Simulation summary

Crystal  System  Theory  Remark  Result
Ru(0001)-(2×2)-O (0.25 ML, hcp sites)  reaction [C6H6N]* + MoCl5 → Cl* + [C6H6N]MoCl4* at a full inhibitor layer of aniline (bound by aniline → C6H6N* + ½ H2; 4.0 per nm²), A = 1.76 nm², P = 10 Pa  transition-state theory on rev-vdW-DF2//r2SCAN+rVV10  not checked against measurements; an unconfirmed saddle; each molecule is taken to wait as the bound ion; the adsorbed precursor is ionized, so this holds only at about one per cell; with estimated vibrations  log10 of the rate constant of the reaction from the adsorbed state in s⁻¹ (400 °C) -6.1
clean (100) surface of TiN  reaction RuCpEt(CO)2 → Ru(C5H5)Et(CO)* + CO* (RuCpEt(CO)2 = dicarbonyl(cyclopentadienyl)(ethyl)ruthenium) at a full inhibitor layer of bis(dimethylamino)dimethylsilane (bound by SiMe2(NMe2)2 → SiC4H12N* + C2H6N*; 1.1 per nm²), less one molecule per cell,, A = 1.78 nm², P = 10 Pa  transition-state theory on rev-vdW-DF2//r2SCAN+rVV10  not checked against measurements; an unconfirmed saddle; other bonds change too; with estimated vibrations  log10 of the rate constant of the reaction from the adsorbed state in s⁻¹ (250 °C) 8.3
non-crystalline SiO$_{2}$ with 4.1 surface OH groups per square nanometer  reaction O-[C3H9Si]* + NiCp2 → O-Ni(C5H5)* + [C3H9Si]C5H5 (NiCp2 = bis(cyclopentadienyl)nickel) at a full inhibitor layer of (dimethylamino)trimethylsilane (bound by SiMe3(NMe2) + H* → SiC3H9* + C2H7N; 2.8 per nm²), less one molecule per cell,, A = 1.45 nm², P = 10 Pa  transition-state theory on optB88-vdW//r2SCAN+rVV10  not checked against measurements; a higher saddle may lie on the way; an unconfirmed saddle; one patch of a glass that a learned potential made; the slab has a lower form; with estimated vibrations  log10 of the rate constant of the reaction from the adsorbed state in s⁻¹ (250 °C) -20.5
Cu(111) (clean surface)  reaction AlHMe2 → AlHMe* + Me* (AlHMe2 = hydridodimethylaluminium) at a full inhibitor layer of aniline (bound by aniline → C6H6N* + ½ H2; 5.4 per nm²), A = 1.48 nm², P = 10 Pa  transition-state theory on rev-vdW-DF2//r2SCAN+rVV10  not checked against measurements; an inhibitor lifts off the surface, over an unknown barrier; from a constrained structure, not a true saddle; includes a rearrangement of the surface; other bonds change too; the inhibitors move aside, over an unknown barrier; the top may be a constrained point on the way into the layer; with estimated vibrations  log10 of the rate constant of the reaction from the adsorbed state in s⁻¹ (250 °C) 5.9
non-crystalline HfO$_{2}$ with 6.7 surface OH groups per square nanometer  reaction O-H* + acetone → O-(acetone·H)*, A = 1.19 nm², P = 10 Pa  transition-state theory on ωB97M-V//r2SCAN+rVV10  r2SCAN+rVV10 missed its lab check on sticking probabilities; a lower path may exist; one patch of a glass that a learned potential made; with estimated vibrations  log10 of the rate constant of the reaction from the adsorbed state in s⁻¹ (250 °C) -0.1
bare W(110)  reaction Mo(C6H6)2 → Mo(C6H6)* + C6H6* at a full inhibitor layer of butanethiol (bound by BuSH → C4H9S* + ½ H2; 6.1 per nm²), 1.48 nm² cell, gas at 10 Pa  transition-state theory on optB88-vdW//r2SCAN+rVV10  not checked against measurements; from a constrained structure, not a true saddle; the inhibitors move aside, over an unknown barrier; with estimated vibrations  log10 of the rate constant of the reaction from the adsorbed state in s⁻¹ (250 °C) -77.6